Simulation summary

When a (110)-oriented surface of Na₂LiRhH₆ in Fm3̄m, cubic (7.6 Å film) is calculated with WC, the electron affinity is 2.74 eV.

We ran r2SCAN meta-GGA on a (110)-oriented surface of Fe₄PtPd₂Ni₃ in P4mm, tetragonal (7.4 Å film) and found that its work function is 4.62 eV.

When the Sc_Sb⁰ defect in Sc₆Sb₂As₃Te in C2/m, monoclinic (36-atom cell, from the pure elements) is calculated with TM (remark: doubtful: it includes the strain energy of another functional's geometry), the formation energy is 3.71 eV.

When the V_Ge⁰ defect in LaZrGe in P4/nmm, tetragonal (24-atom cell, from the pure elements) is calculated with r2SCAN meta-GGA, the formation energy is 3.46 eV.

When Ba₂IrZnN in P4/mmm, tetragonal is calculated with DFT-LDA, the density of states within about 0.4 eV of the Fermi level is 0.515 states/eV per atom.

When the Teᵢ⁰ defect in HfZrTa₂Te₈ in P3̄m1, trigonal (36-atom cell) is calculated with r²SCAN+D3(BJ) (remark: doubtful: the cells may differ in a second way, such as a distortion that only some of them made, so their differences needn't come from the stated change), the density of states within about 0.4 eV of the Fermi level is 0.386 states/eV per atom.

We ran HSE06 hybrid DFT on a film, in (100) orientation, of RuAl₈ (about 13 Å thick ({110} on the underlying cubic axes)) and found that its density of states within about 0.2 eV of the Fermi level is 0.319 states/eV per atom.

When the As_Ag⁰ defect in SrCaAg₂As₂ in P3̄m1, trigonal (24-atom cell, from the pure elements) is calculated with SevenNet-l3i5 (machine-learned potential), the formation energy is 0.75 eV.

When the Heᵢ⁰ defect in FeTeSe in P2/m, monoclinic (24-atom cell, from the pure elements) is calculated with DFT-LDA (remark: doubtful: it includes the strain energy of another functional's geometry), the formation energy is 1.55 eV.

When copper diselenide in P6₃/mmc, hexagonal is calculated with DFT-LDA, the density of states within about 0.2 eV of the Fermi level is 0.502 states/eV per atom.

When the As_S⁰ defect (6-fold site) in Bi₄As₂S₃ in P3̄m1, trigonal (36-atom cell) is calculated with r²SCAN+D4, the calculated widest gap near the Fermi level is 0.691 eV and the calculated gap between filled and empty levels is 0.000 eV.

We ran mBEEF on a (100)-oriented surface of Mg₂LaInSi in I4mm, tetragonal (4.4 Å film) and found that its work function is 3.39 eV.

When ZrNiBi in Cmcm is calculated with DFT-LDA (remark: doubtful: it includes the strain energy of another functional's geometry), the formation energy is -0.41 eV/atom.

We ran DFT (PBEsol) on a film, in (101̄0) orientation, of CoPd (about 9 Å thick ({211} on the underlying cubic axes), with Pt for the outermost Pd) and found that its mean distance to the nearest neighbour is 2.472 Å, its height between the outermost atoms is 8.336 Å and its distance from a replaced site to the nearest atom of the rest of the film is 2.566 Å.

We ran r²SCAN50 on Ba₂CN₂Br₂ in C2/m, monoclinic and found that its volume is 26.4 Å³/atom.

We ran r2SCAN meta-GGA on Mn₄Co₈ZnIn₃ in Pm3̄m, cubic (remark: doubtful) and found that its formation energy is 0.01 eV/atom.